Computed values

We ran DFT (LDA) on monoclinic (P21/c) Hf0.5Zr0.5O2 with Gd on 6.25% and Ti on 3.12% of cation sites and compensating vacancies on 1.56% of O sites (zero external stress, random alloy modelled by one Zr15Hf14Gd2TiO63 SQS) (remark: not checked against measurements) and found that its shortest edge of the pseudocubic cell is 5.098 Å, its middle edge of the pseudocubic cell is 5.169 Å and its longest edge of the pseudocubic cell is 5.236 Å.
We ran DD-r²SCAN on interstitial Rh in 4H-SiC (space group P63mc) (in its lowest form at each charge) (remark: the spin is unsure; not checked against measurements) and found that its lowest principal value of the elastic dipole (positive if it expands the crystal) (charge +1, Fermi level at the valence band top) is 15.3 eV, its middle principal value of the elastic dipole (positive if it expands the crystal) (charge +1, Fermi level at the valence band top) is 25.1 eV and its highest principal value of the elastic dipole (positive if it expands the crystal) (charge +1, Fermi level at the valence band top) is 25.1 eV.
When PCl3 on clean anatase TiO2(101) (coverage 0.86 × 10¹⁴ cm⁻², molecular state) is calculated with HSE06-D3//r²SCAN+rVV10 (remark: not checked against measurements; at best metastable, as a reacted form is lower in r2SCAN+rVV10), the adsorption energy (negative if bound) is -0.83 eV.
When cyclo[CCHCHCHCHCH]* + * → cyclo[CCCHCHCHCH]* + H* over Mo(110) is calculated with harmonic transition-state theory on optB88-vdW//rev-vdW-DF2 (remark: the same calculation in rev-vdW-DF2 missed its lab check on barriers), the log10 of the forward rate constant in s⁻¹ (200 °C) is 5.0, the log10 of the forward rate constant in s⁻¹ (300 °C) is 6.5, the log10 of the forward rate constant in s⁻¹ (400 °C) is 7.5 and the log10 of the backward rate constant in s⁻¹ (300 °C, per site at unit coverages) is 0.8.
When the etch step (*O)3SiH + HF(g) → (*O)2SiHF + *OH (HF breaking the Si-O back bond) on α-cristobalite SiO2(101) at a single-silanol coverage of 4.9 groups/nm² (1.63 nm² slab model) is calculated with r²SCAN+rVV10 (remark: charges from the smooth valence density), the Bader charge of the reacting Si atom at the transition state is 3.10 e, the Bader charge of the reacting O atom at the transition state is -1.56 e, the Bader charge of the reacting F atom at the transition state is -0.81 e and the Bader charge of the reacting H atom at the transition state is 0.70 e.
We ran rev-vdW-DF2//r²SCAN+rVV10 on the etch step *AuBr + *Br → AuBr2(g) (the Au is an adatom, and takes Br from the terrace) on Au(111) with a terrace Br density of 3.4 per nm² (A = 1.16 nm² per surface cell) (remark: not checked against measurements; its electronic state is in doubt; the open-shell product is less sure) and found that its overall barrier (largest rise from any state to a later one, desorption included) is 2.50 eV.
We ran RPBE//rev-vdW-DF2 on the surface reaction RhCl(PF3)2(ads) + H(ads) → Rh(PF3)2(ads) + HCl(ads) on the Si-terminated (011) surface of MnP-type RhSi (lattice parameters b < a < c) and found that its activation barrier from the separately adsorbed reactants is 1.32 eV.
We ran LC-ωPBE-D3(BJ)/SMD//B3LYP-D4 on the cleavage of the Ge–H bond in the SiGe cluster model Ge(SiH3)F2-H by aqueous F⁻ (explicit solvation by 3 further H2O, 1 mol dm⁻³ etchant, by an associative mechanism) (remark: this method missed its lab check; the change with temperature is unreliable; ωB97M-V's barriers for Ge and SiGe are far above those from measured etch rates) and found that its log10 of the Eyring rate per bond in s⁻¹ (80 °C, 1 mol/L of etchant) is -10.5.
We ran a collision-limit estimate on PBE0-D3(BJ) on the gas-phase reaction [Ba(NMe2)2]2 → 2 Ba(NMe2)2 (remark: not checked against measurements) and found that its log10 of an upper bound on the high-pressure rate constant in s⁻¹ (200 °C) is -3.0, its log10 of an upper bound on the high-pressure rate constant in s⁻¹ (300 °C) is 0.9 and its log10 of an upper bound on the high-pressure rate constant in s⁻¹ (400 °C) is 3.5.
When the reaction Cu* + CO(g) → Cu(CO)* at a top Cu atom (originally bonded to 4 Cl) on CuCl2 surface with (001) orientation (A = 1.67 nm² per surface cell) is calculated with r²SCAN+rVV10 (remark: not checked against measurements; a lower magnetic state may exist; an electron also moves, which the equation doesn't show; its electronic state is in doubt), the reaction energy of the ligand's uptake is 0.59 eV.
We ran r²SCAN+rVV10 on a shorted capacitor of polar (Pca21) Hf0.5Zr0.5O2 (001) on W(110) and under Mo(110) (8 cation planes thick, ordered alloy, bcc W and bcc Mo strained to fit the film, abrupt single-domain model, polarization counted from cubic fluorite, polarized toward the top interface, at the interface that the polarization points toward) (remark: not checked against measurements; the film reconstructed here) and found that its distance from the film's outermost cations to the electrode's first plane is 2.56 Å, its buckling of the electrode's first plane is 0.31 Å, its Bader charge of the nearer half of the electrode is 0.39 e/nm², its mean Bader charge of the film's outermost O is -1.26 e and its greatest height of the film's O beyond its outermost cations is 1.10 Å.
We ran LC-ωPBE-D3(BJ)/SMD//B3LYP-D4 on aqueous-phase scission of the silicon–oxygen bond in Si(OH)F2-OSiH3 (a molecular model for SiO2) by the HF2⁻ ion (explicit solvation by 3 further H2O, 1 mol dm⁻³ etchant, by an associative mechanism) (remark: this method missed its lab check; the change with temperature is unreliable) and found that its log10 of the Eyring rate per bond in s⁻¹ (80 °C, 1 mol/L of etchant) is 5.8.